Simulation summary

[ωB97X-D3(BJ)] abstraction reaction SiCl(CH3)3 + OH → SiCl(CH2)(CH3)2 + H2O in the gas phase: C–H bond distance (reacting bond, first reactant) = 1.10 Å, Mayer bond order of the reacting C-H bond in the first reactant = 0.93, first-reactant Hirshfeld net charge on the reacting C = -0.24 e